- low-density non-crystalline InGaZnO4 (mass density 4.75 g/cm³), O atom (bonded to 2 In and 1 Zn; 3.41 Å from the defect) at interstitial H (charge -1; as H on metal; nearest metals In at 1.8 Å, Ga at 2.7 Å, Zn at 2.8 Å, Ga at 3.1 Å and In at 3.3 Å): HSE06 on r2SCAN geometries (remark: such values missed their lab check; a learned potential made the glass; usually not the lowest form at this charge) ¹⁷O quadrupolar coupling constant C_Q 5.54 MHz